Simulation summary

When rhombohedral CuMg3O4 [R-3m, no. 166] is calculated with DFT (PBEsol), the ΔEf is -2.1 eV/atom.
When tetragonal scheelite lutetium niobate (ε_biax = +2.4% in the (001) plane) is calculated with HSE06 hybrid DFT (remark: doubtful), the directionally averaged hole effective mass (harmonic mean) is 2.088 m₀.
When tetragonal TaMnRu6 [P4/mmm, no. 123] is calculated with MACE-MPA-0 (machine-learned potential), the G_Hill is 119.8 GPa, the VRH Young's modulus is 311.7 GPa, the elastic constant C11 is 439.7 GPa, the elastic constant C12 is 140.0 GPa, the elastic constant C13 is 207.1 GPa and the elastic constant C33 is 363.1 GPa.
We ran DFT-LDA on monoclinic iron(III) sulfide [C2/m, no. 12] and found that its electronic DOS in a window of about ±0.2 eV centered on the Fermi energy is 0.913 states/eV per atom, its spin polarization near the Fermi level is -37.99 % and its largest single-site spin moment (m_max) is 2.425 μ_B.
We ran r2SCAN meta-GGA on tetragonal InGaAsSb [P4/mmm, no. 123] and found that its unit-cell parameter a is 4.025 Å, its c-axis length is 5.837 Å, its crystal density is 6.696 g cm⁻³, its average nearest-neighbor distance is 2.846 Å, its min. In–1NN distance is 2.846 Å and its longest center-to-vertex distance in the In coordination polyhedron is 2.918 Å.
When orthorhombic Ga2AlN2P [Imm2, no. 44] is calculated with HSE06 hybrid DFT, the calculated minimum direct band gap is 1.271 eV and the median optical excitation energy is 7.011 eV.
When MnNi2 [C2/m] is calculated with DFT (PBEsol), the electronic DOS in a window of about ±0.2 eV centered on the Fermi energy is 1.280 states/eV per atom, the spin polarization near the Fermi level is 15.49 % and the largest single-site spin moment (m_max) is 2.938 μ_B.
We ran DFT (PBEsol) on trigonal Cd2Zn2SSe3 [P3m1, no. 156] (remark: doubtful) and found that its static dielectric constant is 10.
We ran HSE06 hybrid DFT on orthorhombic Cu2Ag6In [Immm, no. 71] and found that its electronic DOS in a window of about ±0.2 eV centered on the Fermi energy is 0.260 states/eV per atom.
When rhombohedral NaCdF3 [R3c, no. 161] (uniaxial [11-20] strain of +2%) is calculated with r2SCAN meta-GGA, the energy at which optical absorption first reaches 10 per micrometre is 5.588 eV, the 589 nm reflectivity is 3.437 %, the n(589 nm) is 1.455, the optical constant k at λ = 589 nm is 0.000, the n(193 nm) is 1.613 and the optical constant k at λ = 193 nm is 0.264.
When KRb2Ag3O6 [C2/m] is calculated with r2SCAN meta-GGA, the unit-cell parameter a is 9.592 Å, the cell length b is 11.94 Å, the c-axis length is 8.025 Å, the crystal density is 5.186 g cm⁻³, the average nearest-neighbor distance is 2.233 Å and the lattice angle β of the conventional cell is 118.6 deg.
When monoclinic Sn8S5SeTe2 [P2/m, no. 10] is calculated with r2SCAN meta-GGA, the mean atomic volume is 27 Å^3/atom.
We ran HISS on tetragonal FeCo2Ni [I-4m2, no. 119] and found that its calculated bandgap is 0.0 eV.
We ran r2SCAN meta-GGA on YAlCO [R-3m] and found that its bulk modulus is 164 GPa.
When monoclinic In5P2Bi2Sb [C2, no. 5] (ε_biax = +1.5% in the (001) plane) is calculated with DFT (PBEsol), the mean atomic volume is 32 Å^3/atom.
We ran DFT (PBEsol) on monoclinic Ti8C2N3 [C2/m, no. 12] and found that its mean atomic volume is 12 Å^3/atom.